Simulation summary

crystal, system, theory, remark, result
"TS2 of acidic (H3O⁺) aqueous hydrolysis of the Si–N bond, SiF3–N(SiH3)2 Si3N4 model cluster", "4 further explicit waters, etchant at 1 mol/L, associative path; at this point: 2 H transfers", B3LYP-D4/C-PCM, -, Si–N distance to the leaving group 1.800 Å; imaginary frequency magnitude 985 cm^-1
ZrO2 in the tetragonal P42/nmc phase with 3.12% strontium and 6.25% niobium substitution on the cation sublattice, "stress-free, one quasi-random Zr29Nb2SrO64 cell", r2SCAN, the same calculation in r2SCAN+rVV10 missed its lab check, energy relative to the polar orthorhombic Pca2_1 phase 16.4 meV per formula unit
S/Cu(110) at a coverage of 8.4 atoms/nm², "recoil ejection of S from the surface, kick along the outward normal to the S atom, which has 4 S-Cu bonds to the surface and is outermost, 0.72 nm² cell at 0 K", RPBE on r2SCAN geometries, the same calculation in r2SCAN missed its lab check on differences between elements' cohesive energies, unrelaxed removal energy of neutral S (all atoms fixed) 4.09 eV
amorphous SiO2 surface model (OH coverage = 4.1 nm⁻²), "band of the Si-O stretch of OH bonded to Si (mixed with the motion of the slab's own bonds; bend of OH bonded to Si; 5 modes per cell) at the reacting site before the step O-H* + HfCl4 → O-HfCl3* + HCl, 1.5 nm² cell", PBEsol, "not checked against measurements; one small patch, and a learned potential made the glass; rough, from few k-points", "I_IR per cell (in-plane, x + y) 650 km/mol"
(111) BaF2, "top Ba atom (originally bonded to 7 F) carrying 1 Cl (the surface has 1 F fewer), 1.48 nm² cell", r2SCAN+rVV10, -, Bader atomic charge of Ba 1.70 e; outward displacement of the Ba atom 0.01 Å; bond length from the Ba atom to its nearest bonded surface atom 2.61 Å; no. of Ba-surface bonds left 6
adsorbate-free W(110), "adsorbed product of the step SiH2* → SiH* + H* (earlier: SiH4 dissociates at its bond to H, then the fragment gives H to the face), coverage 0.88 per nm²", r2SCAN on r2SCAN+rVV10 geometries, the product may have lower forms, work function with the adsorbate present 4.86 eV
Bi_4 on hydroxylated m-HfO2(-111) (2.3 terminal and 2.3 bridging OH groups per nm²), lowest heaped or upright form, r2SCAN+rVV10, -, "shortest Bi-Bi internuclear distance in the cluster 2.95 Å; shortest bond length to surface O 2.98 Å; net atomic charge summed over the cluster, Bader method 0.12 e; net Hirshfeld spin moment of the cluster 0.0 Bohr magnetons; adhesion energy of the cluster to the support, without cluster relaxation energy (positive = attractive) 1.00 eV"
an adlayer of MoO2 on Mo(321), 1.11 nm² cell, rev-vdW-DF2, -, eΦ at an adsorbate coverage of 0.9 per nm² 4.48 eV; average net Bader charge on each adsorbate at 0.9 nm^-2 -1.56 e; eΦ at an adsorbate coverage of 2.7 per nm² 4.51 eV; average net Bader charge on each adsorbate at 2.7 nm^-2 -1.57 e; eΦ at an adsorbate coverage of 3.6 per nm² 4.63 eV; average net Bader charge on each adsorbate at 3.6 nm^-2 -1.46 e